Formula, Space group, System, Theory, Remark, Calculated smallest direct gap [eV]
InAlAsSb(11-20) surface, "P3m1, #156", 4.3 Å film, PBEsol, -, 1.671
Ge3SSeTe, P3m1, "(11-20) surface, 7.9 Å film", HSE06, "doubtful: the cells may differ in a second way, such as a distortion that only some of them made, so their differences needn't come from the stated change", 1.221